With r2SCAN, calibrated, we obtain for stannite-type Cu2FeGeSe4 (element: Fe) a ⁵⁷Fe isomer shift of 0.54 mm/s.
Calculations on Ta2PtSe7 in C2/m with vdW-DF3-opt2 yield a ΔHf of -0.63 eV atom⁻¹.
With DFT (r2SCAN), we obtain for the copper interstitial in LaPd2Pt3 in P6/mmm (remark: with one Pd atom pushed out of its site, with the framework broken) a Cu–host binding energy for a single guest atom of -0.48 eV.
Calculations on NdPtGa3 in I-4m2 with r2SCAN+rVV10 yield a ΔHf of -0.82 eV atom⁻¹.
With DFT (r2SCAN), we obtain for DyPdGa in Pnma a bulk modulus B0 of 105 GPa.
Calculations on Si2Se in Cmcm with HSE06+D3 yield an atomic volume of 22.0 A^3/atom.
With DFT (r2SCAN), we obtain for BaMg2O3 in Immm a bulk modulus B0 of 117 GPa.
With DFT (r2SCAN), we obtain for TbIrIn in P-62m (remark: 4f moments left out) a magnetization M of 0.00 Bohr magnetons per atom.